Calculated properties

a mean-field microkinetic model on rev-vdW-DF2 (worse than guessing on published processes) predicts that rhodium deposition on a Rh(111) substrate by thermal ALD with sequential Rh(CpEt)(CO)2 and (CH₃)₂NNH₂ exposures (doses: 10 Pa for 2 s then 100 Pa for 10 s, with 5 s purges) (remark: this model missed its lab check; the model has no sink for the precursor's carbon, so any that stays limits growth; no growth of Rh, with solid C favoured; that may be false, as this functional puts deposition too far uphill) has a net areal density of Rh atoms added per cycle at 300 °C of 0.064 atoms/nm².